First-principles data

* bare θ-TaN(0001), ending in Ta, surface Ta atom (bonded to H and 3 N, and to Si of the adsorbate; level with the adsorbate-free surface's top heavy atom) beside reacted SiMe3(NMe2) (split into C4H12NSi (on Ta), CH2 (on Ta) and H (on Ta)), coverage 1.12 per nm²: PBEsol ΔSCF on r²SCAN+rVV10 geometries (remark: its lab check passed, but had no case like this; the surface is metastable, as it has a lower form; other products may be lower) core-level Ta 4f7/2 binding-energy shift (relative to the substrate's own line) -0.76 eV